Calculated properties

formula; symmetry; case; method; remark; result
reaction RhH(PF3)4(g) + 2 Al(CH3)2Cl(g) → RhAl(s) + Al(CH3)Cl2(g) + 4 PF3(g) + 2 CH3(g) + CH4(g); -; -; r2SCAN+rVV10//rev-vdW-DF2; this method missed its lab check, putting depositions too far uphill; "reaction energy (electronic) 3.16 eV; Gibbs free energy of reaction at 200 °C and 1 bar partial pressure of each gas -0.49 eV; Gibbs free energy of reaction at 300 °C and 1 bar partial pressure of each gas -1.17 eV; Gibbs free energy of reaction at 400 °C and 1 bar partial pressure of each gas -1.84 eV"
gas-phase ion-pair formation e⁻ + Ca(allyl) → Ca⁺ + allyl⁻ + e⁻; -; -; CCSD(T)//ωB97X-D3(BJ); not checked against measurements; thermochemical threshold Eth(0 K) 7.17 eV
OH-terminated amorphous SiO2 (4.1 OH nm⁻²); -; "band of the Si-O stretch of OH bonded to Si (mixed with the motion of the slab's own bonds; one mode per cell) at the reacting site before the step O-H* + SiMe3(OEt) → O-SiMe3* + EtOH, 1.5 nm² cell"; GGA-PBEsol; "not checked against measurements; one small patch, and a learned potential made the glass; less sure, as it couples to atoms that were held; rough, from few k-points"; IR band intensity per simulation cell (sum over both field directions parallel to the surface) 81 km/mol
polar orthorhombic (Pca21) ZrO2 with Lu on 6.25% of the cation sites and Nb on 6.25% of the cation sites; -; stress-free, one quasi-random Zr28Lu2Nb2O64 cell, single domain, axis 1 the long one and 3 along the polarization as counted from fluorite; r2SCAN+rVV10; not checked against measurements; "C44 86 GPa; C55 87 GPa; C66 124 GPa"
amorphous InGaZnO4 of low density (5.53 g/cm³); -; "O atom (neighbours Ga at 1.81 Å (which has 4 O), Zn at 1.92 Å (4 O), In at 2.17 Å (4 O); 3.32 Å from the defect) at an O vacancy (charge 0; the missing O was bonded to 2 In and 1 Ga; nearest metals In at 1.5 Å, Ga at 1.7 Å, In at 2.5 Å, Zn at 3.2 Å and In at 3.5 Å), 1 eV broadening, energy scale calibrated to ZnO's measured peak"; r2SCAN with half a core hole; "not checked against measurements; a learned potential made the glass"; "oxygen K-edge photoabsorption cross section at peak 1 of 5 1.11 Mb; O K-edge XANES peak height (absolute cross section, 2nd of 5 peaks) 1.00 Mb; O K-edge NEXAFS cross section at the 3rd of 5 maxima 0.71 Mb; O K-edge XAS peak cross-section (peak 4 of 5) 0.64 Mb; O K-edge XAS peak cross-section (peak 5 of 5) 0.64 Mb"
amorphous mixed oxide of indium, gallium and zinc in the atomic proportions 3:1:2; -; "O atom (bonded to 1 Ga and 3 Zn; 3.48 Å from the defect) at interstitial H (charge -1; as a hydroxyl; nearest metals Ga at 2.3 Å, In at 2.7 Å, In at 2.7 Å, Zn at 3.1 Å and In at 3.2 Å)"; r²SCAN; "such values missed their lab check; a learned potential made the glass; metals trap two of the electrons, and in HSE06 such forms are almost never as stable as charge +1; includes a lasting rearrangement of the glass; the sign means little, as η is near 1"; "nuclear quadrupole coupling constant C_Q of ¹⁷O -3.51 MHz; electric field gradient asymmetry parameter 0.91"
a-Al2O3 with a surface OH coverage of 7.2 per nm²; -; "reaction C2H6ClOSi* + H* → C2H7ClOSi at a full inhibitor layer of dichlorodimethylsilane (bound by SiMe2Cl2 + H* → SiC2H6Cl* + HCl; 3.6 per nm²), 1.11 nm² cell"; transition-state theory on ωB97M-V//r2SCAN+rVV10; "r2SCAN+rVV10 missed its lab check on layers' densities and losses; one patch of a glass that a learned potential made; the slab has a lower form"; "Arrhenius activation energy of the forward reaction at 250 °C 0.66 eV; log10[k₊ (s⁻¹)] for the forward reaction at 250 °C 6.5; decadic logarithm of the reverse reaction rate constant, k in s⁻¹, at 250 °C 11.9; −kB d ln k_des/d(1/T) of the gaseous product at 250 °C 0.79 eV; decadic logarithm of the rate constant for release of the gaseous product from the surface in s⁻¹ at 250 °C 11.1"
(2×1)-reconstructed Si(100) surface with one Si–NH2 and one Si–H per dimer, all Si–NH2 on the same side of the row; -; "O atom (bonded to Mo; one of 2 alike) of intact adsorbed MoO2Cl2, coverage 0.85 per nm²"; r2SCAN on r2SCAN+rVV10 geometries; at best metastable, as a reacted form is lower; "Bader effective charge of oxygen in the ground state -0.85 e; spread of the O 1s initial-state shifts across like atoms (highest minus lowest) 0.25 eV"
polar orthorhombic (Pca21) HfO2 with Ti on 6.25% of the cation sites; -; (111) film at -3% biaxial strain, one quasi-random Hf30Ti2O64 cell, uniform polarization reversal with the polar and spacer layers swapping roles; GGA-PBEsol; not checked against measurements; "barrier height for polarization switching 38.6 meV per formula unit; ΔE(reversed − initial), same dopant site occupancy 0.0 meV per formula unit; c-axis spontaneous polarization, half the polarization change on switching 61.5 μC/cm2"
As substituting for Si at the coincidence interface of C54 TiSi2(001) with Ti-terminated TiN(111); -; one solute atom per 1.38 nm², matched at 7:19 surface cells, rotated by 4.2°, TiN strained by -3.1% and -3.6%, with a the shortest axis and c the longest; RPBE; "the same calculation in r2SCAN missed its lab check; an idealized interface, with no sites tried inside the TiN; the host has moments that may be an artifact; the interface was relaxed in a higher electronic state; the conductor would break within itself first"; solute-induced change in the work of separation per solute atom in the Rice-Wang model, solute on the TiSi2 side after fracture (negative = embrittling) -0.46 eV
layered hexagonal AlN doped with 8.33 cat% La, held flat; -; clamped to the wurtzite phase's (0001) plane at +1% biaxial strain, one quasi-random Al44La4N48 cell; LDA; not checked against measurements; "a-axis length 3.193 Å; lattice constant c 4.548 Å"
RuAl; Pm-3m; Ni migration by the vacancy mechanism, on Al's site, paired with a vacancy of Al; RPBE on r2SCAN geometries; "the same calculation in r2SCAN missed its lab check; a lower, disordered structure isn't counted; an upper bound; the vacancy wasn't relaxed in its final electronic state"; activation energy for diffusion with a frozen-in vacancy concentration 2.87 eV